DFT results

crystal  symmetry  system  functional  remark  result
SrLiZn  P4/nmm, tetragonal  -  hybrid DFT (HSE06)  doubtful: it relaxed to a cell whose proportions differ from the given one's by over 8%; without LO-TO splitting  highest zone-center phonon frequency 286 cm⁻¹
In5NP2As2  R3m  at 1 GPa  DFT (r2SCAN)  -  volume 24.3 Å³ per atom
BaMg₂Zn₂  I4/mmm, tetragonal  -  WC  -  density of states within about 0.2 eV of the Fermi level 0.777 states/eV per atom
NbMoVCrC₂  P4mm, tetragonal  -  vdW-DF3-opt1  -  density of states within about 0.2 eV of the Fermi level 0.530 states/eV per atom
MnNi3Ga2  P-3m1  -  hybrid DFT (HSE06)  -  theoretical band gap 0.00 eV
Mg₂Si₂P₃As  C2, monoclinic  -  PET-OMat-S (machine-learned potential)  without LO-TO splitting  highest zone-center phonon frequency 459 cm⁻¹
fluorite-type BaBr₂  Fm3̄m, cubic  -  revPBE0  -  theoretical band gap 6.54 eV
SrMg2As2O8  R-3  -  hybrid DFT (HSE06)  doubtful: it includes the strain energy of another functional's geometry  formation energy -2.21 eV per atom
Cd₂Hg₃STe₄  R3m, rhombohedral  -  DFT-PBEsol  -  volume 32.4 Å³ per atom
AuC₂N₃  Cmcm, orthorhombic  -  HSE06+D3  -  theoretical band gap 3.66 eV
AgGaSSe  R3m  -  vdW-DF-cx  -  density of states within about 0.2 eV of the Fermi level 0.492 states/eV per atom
Sn₃ZnO₄  Amm2, orthorhombic  (001) in-plane biaxial strain of -3%  r2SCAN+D3(BJ)  -  energy relative to the unstrained cell 19.02 meV/atom; mean in-plane stress, positive in tension -6.240 GPa
LuH2Se2Cl  P21/m  -  hybrid DFT (HSE06)  -  formation energy -1.08 eV per atom
Cs₂PdTe₂  Immm, orthorhombic  -  r2SCAN+D3(BJ)-ATM  without LO-TO splitting  highest zone-center phonon frequency 192 cm⁻¹
Ti₃GaAl₂  Cmmm, orthorhombic  -  hybrid DFT (HSE06)  -  theoretical band gap 0.00 eV
Cd₃SnTe₄  I4̄2m, tetragonal  -  DFT (LDA)  without LO-TO splitting  highest zone-center phonon frequency 154 cm⁻¹